First-principles data

* Bi5S7 (C2/m), neutral S vacancy (site 2 of 4), 36-atom cell: DFT (PBEsol) mean density of states in a window of roughly ±0.4 eV centred on E_F 0.155 states/eV per atom
* CuAgLa (C2/m): DFT (PBEsol) mean density of states in a window of roughly ±0.2 eV centred on E_F 0.699 states/eV per atom, modulus of rigidity (Hill average) 16.89 GPa, polycrystalline Young's modulus (Hill) 47.10 GPa, VRH Poisson's ratio 0.394, isotropic aggregate V_P 3.442 km/s, transverse wave speed c_T in a polycrystalline solid 1.439 km/s
* TiVRuSn (F-43m), (110) surface, 8.9 Å film: r2SCAN meta-GGA mean density of states in a window of roughly ±0.2 eV centred on E_F 0.427 states/eV per atom, spin polarization near the Fermi level 78.71 %, largest atomic spin magnetic moment 2.610 Bohr magnetons
* Ru2CuCo2 (Cm): DFT (PBEsol) average volume per atom 11.9 Å³ per atom
* MnSr2O3Cl(100) (P4/nmm), t_film = 9.6 Å: DFT-LDA vacuum work function 3.27 eV
* WMo4Rh5 (P4/mmm), Pd substituting for Rh (site 3 of 3), 20% Pd: r2SCAN meta-GGA lattice constant a 2.722 Å, lattice constant c 19.74 Å, average distance from the impurity site to the 12 nearest atoms 2.788 Å, atomic volume change ΔΩ/Ω_0 0.748 %
* B11 AuTi(100) (P4/nmm), t_film = 8.3 Å: HISS vacuum work function 3.72 eV
* 1T-titanium disulphide: r2SCAN+rVV10 lattice constant a 3.411 Å, lattice constant c 5.738 Å; vs experimental value: a = 3.405, c = 5.691 Å (C6)